Calculated properties

According to revPBE, the (11-20) surface of GaAlSb2 [R3m] (8.8 Å film) (remark: doubtful: it includes the strain energy of another functional's geometry) has a γ_surf of 0.44 J/m^2.
At the MACE-MPA-0 (machine-learned potential) level, the (11-20) surface plane of ordered Cs0.5Rb0.5I [R-3m] (13.5 Å film) shows a γ_surf of 0.19 J/m^2.
At the PBEsol+D3 level, the (11-20) surface of BiSb [R3m] (8.9 Å film) (remark: doubtful: it includes the strain energy of another functional's geometry) shows a γ_surf of 0.58 J/m^2.
According to PBE, the (100) surface plane of WTaSi4 [Cmmm] (6.9 Å film) has a γ_surf of 2.23 J/m^2.
According to r²SCAN, the (11-20) surface plane of TiTaCN [R3m] (4.6 Å film) has a γ_surf of 3.33 J/m^2.
According to PET-OMat-S (machine-learned potential), the (010) surface plane of ordered Na0.5Li0.5S [C2/m] (9.2 Å film) has a γ_surf of 0.37 J/m^2.
According to PBE, the (110) surface plane of Cu (copper) [Fm-3m] (7.5 Å film) (remark: doubtful: it includes the strain energy of another functional's geometry) has a γ_surf of 1.52 J/m^2. When Cu (Fm-3m) is measured, the mean surface energy is 1.78 J/m².
According to PBEsol, the (111) surface plane of W (wolfram) [Pm-3n] (5.5 Å film) has a γ_surf of 3.85 J/m^2. Measurements on W (Im-3m) find a mean surface energy of 2.9 J/m² (crystal-vapour).
At the PBE level, the (001) surface plane of HfZr2CN2 [Immm] (19.6 Å film) shows a γ_surf of 2.25 J/m^2.
At the MACE-MPA-0 (machine-learned potential) level, the (010) surface plane of YTaSi2 [Pmc2_1] (5.3 Å film) shows a γ_surf of 1.51 J/m^2.
At the r²SCAN level, the (110) surface of zinc-blende InSb [F-43m] (6.9 Å film) shows a γ_surf of 0.47 J/m^2.
At the PBEsol level, the (100) surface of TaNbP2 [Imm2] (8.3 Å film) (remark: doubtful: it includes the strain energy of another functional's geometry) shows a γ_surf of 3.10 J/m^2.
According to LDA, the (001) surface of Sr2CuO4 [I4/mmm] (12.1 Å film) has a γ_surf of 0.69 J/m^2.
At the MACE-MPA-0+D3(BJ) (machine-learned potential) level, the (100) surface plane of BaZrO3 (barium zirconium oxide) [I4/mcm] (6.0 Å film) shows a γ_surf of 1.18 J/m^2.
According to r²SCAN, the (010) surface of CuAl3 [R-3m] (8.4 Å film) (remark: doubtful: it includes the strain energy of another functional's geometry) has a γ_surf of 1.08 J/m^2.
According to SevenNet-0 (machine-learned potential), the (11-20) surface of MgSiN2 [P3m1] (9.3 Å film) has a γ_surf of 0.88 J/m^2.
According to PBE+D3, the (110) surface of MgO [Fm-3m] (6.0 Å film) (remark: doubtful: it includes the strain energy of another functional's geometry) has a γ_surf of 2.50 J/m^2. As measured, MgO (Fm-3m) has a mean surface energy of 1 J/m² (298 K, in vacuum or inert gas).
At the PBE level, the (11-20) surface plane of CaCdGeP2 [P6_3mc] (5.9 Å film) (remark: doubtful: it includes the strain energy of another functional's geometry) shows a γ_surf of 0.68 J/m^2.
According to PBEsol, the (11-20) surface plane of ordered Cd0.5Zn0.5O [P3m1] (13.5 Å film) has a γ_surf of 0.71 J/m^2.
According to MACE-MPA-0 (machine-learned potential), the (10-10) surface of hcp Al [P63/mmc] (7.4 Å film) has a γ_surf of 0.76 J/m^2. In the lab, Al (Fm-3m) shows a mean surface energy of 1.14 J/m² (in ultra high vacuum or helium).
At the PBE level, the (110) surface plane of fcc elemental iron [Fm-3m] (7.4 Å film) shows a γ_surf of 2.52 J/m^2. In experiments on Fe (γ, Fm-3m), the mean surface energy is 2.1 J/m² (polycrystal).
At the PET-OMAD-S (machine-learned potential) level, the (100) surface of D023 ZrAl3 [I4/mmm] (8.0 Å film) shows a γ_surf of 1.71 J/m^2.
At the PBEsol level, the (11-20) surface of B2PSb [P3m1] (3.5 Å film) (remark: doubtful: it includes the strain energy of another functional's geometry) shows a γ_surf of 0.88 J/m^2.
At the PBE level, the (010) surface plane of FeTi2S2Se2 [C2/m] (8.4 Å film) (remark: doubtful: it includes the strain energy of another functional's geometry) shows a γ_surf of 0.80 J/m^2.